Ti3Pt2PdCu2Al in Amm2 by DFT-r2SCAN → mean density of states in a window of roughly ±0.2 eV centred on EF 0.860 states/eV per atom
InAlAsSb in Pmmn by DFT-HSE06 → mean density of states in a window of roughly ±0.2 eV centred on EF 0.304 states/eV per atom
TaGe2 in P6222, under +1.5% shear between [0001] and [1-100] by EV93 → mean density of states in a window of roughly ±0.2 eV centred on EF 0.369 states/eV per atom
Ru2Cu in I4/mmm by HISS → mean density of states in a window of roughly ±0.2 eV centred on EF 0.502 states/eV per atom, mean Fermi speed 6.528 10⁵ m/s
RhIr2Mg3 in P4/mmm, using the RhNi2Mg3 cell parameters by MS-B86bl → mean density of states in a window of roughly ±0.2 eV centred on EF 0.756 states/eV per atom
TiIrPt2 in P4/mmm by DFT (LDA) → mean density of states in a window of roughly ±0.2 eV centred on EF 0.549 states/eV per atom, mean Fermi speed 4.201 10⁵ m/s
NbAsP in P4/nmm by DFT-r2SCAN → mean density of states in a window of roughly ±0.2 eV centred on EF 0.380 states/eV per atom, intraband plasma frequency ωp (isotropic average) 4.689 eV, in-plane Drude plasma frequency 5.194 eV, bare c-axis plasma frequency ωp,c 3.467 eV, mean ρ0 × λ over crystal directions 13.46 10⁻¹⁶ Ω m², ρλ figure of merit for basal-plane transport 11.26 10⁻¹⁶ Ω m²
ScPtAl in P-62m by DFT-PBEsol → mean density of states in a window of roughly ±0.2 eV centred on EF 0.686 states/eV per atom
VRh2Ga in P4/mmm by optB88-vdW → mean density of states in a window of roughly ±0.2 eV centred on EF 0.646 states/eV per atom, mean Fermi speed 4.589 10⁵ m/s
ZnSiBi2 in I-42d by DFT-PBEsol → mean density of states in a window of roughly ±0.2 eV centred on EF 0.059 states/eV per atom
LaScPt2Zn in I-4m2 by DFT-r2SCAN → mean density of states in a window of roughly ±0.2 eV centred on EF 0.675 states/eV per atom
TaTiGeSi3 in C2 by r²SCAN+D3(BJ) → mean density of states in a window of roughly ±0.2 eV centred on EF 0.237 states/eV per atom
Ca3ZnAl3Ga2 in P-62m, using the Ca3ZnAl3Sn2 cell parameters by DFT-r2SCAN → mean density of states in a window of roughly ±0.2 eV centred on EF 0.443 states/eV per atom
Sr2TiAlO6 in Fm-3m by SCAN → mean density of states in a window of roughly ±0.2 eV centred on EF 0.429 states/eV per atom
AgPdGa in P-6m2, on the lattice of MgPdGa by DFT-HSE06 → mean density of states in a window of roughly ±0.2 eV centred on EF 0.277 states/eV per atom, mean Fermi speed 11.29 10⁵ m/s
Zr6WPt in I4/mmm, -0.8% uniaxial strain along [110] by DFT-PBEsol → mean density of states in a window of roughly ±0.2 eV centred on EF 1.082 states/eV per atom, energy difference ΔE with respect to the unstrained lattice 0.555 meV atom⁻¹, axial stress under uniaxial loading (tensile positive) -1.115 GPa
InGa2AsSb2 in P3m1, under biaxial strain of -3.6% in the (0001) plane by v2-sregTM → mean density of states in a window of roughly ±0.2 eV centred on EF 0.085 states/eV per atom
rock-salt CdO, under biaxial strain of +2.4% in the (001) plane by DFT-PBEsol → mean density of states in a window of roughly ±0.2 eV centred on EF 0.178 states/eV per atom, mean Fermi speed 2.359 10⁵ m/s, energy difference ΔE with respect to the unstrained lattice 8.709 meV atom⁻¹, ⟨σ∥⟩ (tension positive) 4.330 GPa
La3Zn2Sn in P4/mmm, using the La3Zn2Al cell parameters by DFT-PBEsol → mean density of states in a window of roughly ±0.2 eV centred on EF 0.918 states/eV per atom, intraband plasma frequency ωp (isotropic average) 3.872 eV, in-plane Drude plasma frequency 3.963 eV, bare c-axis plasma frequency ωp,c 3.681 eV, mean ρ0 × λ over crystal directions 14.73 10⁻¹⁶ Ω m², ρλ figure of merit for basal-plane transport 13.82 10⁻¹⁶ Ω m²
Al4NAs3 in Amm2, +1% biaxial strain in the (001) plane by DFT-r2SCAN (remark: doubtful: the average over energy may be far from the value at the Fermi level itself, and can even change the other way) → mean density of states in a window of roughly ±0.2 eV centred on EF 0.078 states/eV per atom
ordered Sn0.5Ge0.5 in P-3m1, at a pressure of 2 GPa by optB88-vdW → mean density of states in a window of roughly ±0.2 eV centred on EF 0.223 states/eV per atom, mean Fermi speed 4.248 10⁵ m/s
CrCuTe4 in P2/m, +3% biaxial strain in the (100) plane by HSEsol → mean density of states in a window of roughly ±0.2 eV centred on EF 0.196 states/eV per atom, degree of spin polarisation around EF 37.10 %, largest single-site spin moment (m_max) 3.415 μ_B, energy difference ΔE with respect to the unstrained lattice 12.53 meV atom⁻¹, ⟨σ∥⟩ (tension positive) 2.507 GPa
TaRu5Si4 in P4/mmm, at a pressure of 8 GPa by SCAN+rVV10 → mean density of states in a window of roughly ±0.2 eV centred on EF 0.319 states/eV per atom
Ti2Mo2CN in Imm2 by r²SCAN+SOC → mean density of states in a window of roughly ±0.2 eV centred on EF 0.699 states/eV per atom
TiSe2 in P63mc, +1.6% biaxial strain in the (0001) plane by OFR2 → mean density of states in a window of roughly ±0.2 eV centred on EF 0.285 states/eV per atom
ordered Ta0.5Nb0.5 in Cmme by MS-PBEl → mean density of states in a window of roughly ±0.2 eV centred on EF 1.440 states/eV per atom, mean Fermi speed 4.483 10⁵ m/s
BaInAlGe2 in P3m1 by HISS → mean density of states in a window of roughly ±0.2 eV centred on EF 0.040 states/eV per atom
HfTaNbC2 in Imm2, under biaxial strain of +1% in the (001) plane by MS-PBEl → mean density of states in a window of roughly ±0.2 eV centred on EF 0.308 states/eV per atom
Cr3Ge in Pm-3n, under biaxial strain of -4.5% in the (111) plane by SCAN → mean density of states in a window of roughly ±0.2 eV centred on EF 0.711 states/eV per atom
LaCoIrGe2 in I-4m2 by N12 → mean density of states in a window of roughly ±0.2 eV centred on EF 0.535 states/eV per atom
Y3AlN in Pm-3m, under biaxial strain of +0.8% in the (111) plane by DFT-HSE06 → mean density of states in a window of roughly ±0.2 eV centred on EF 0.357 states/eV per atom, energy difference ΔE with respect to the unstrained lattice 1.823 meV atom⁻¹, ⟨σ∥⟩ (tension positive) 1.661 GPa
Y2Pt2In in Immm by DFT-PBEsol → mean density of states in a window of roughly ±0.2 eV centred on EF 0.582 states/eV per atom, Hill-averaged shear modulus GH 38.67 GPa, Young's modulus E in the Hill approximation 104.4 GPa, intraband plasma frequency ωp (isotropic average) 4.073 eV, mean ρ0 × λ over crystal directions 15.69 10⁻¹⁶ Ω m², νH 0.350